Simulation summary

1. calcium metagermanate perovskite (Pnma), +0.5% strain applied along the [001] axis: GGA-PBEsol ε(0) 19.6 [experimental value: CaGeO3 (perovskite, Pnma): static permittivity 25 (approximate, decompressed high-pressure phase, infrared reflectivity)]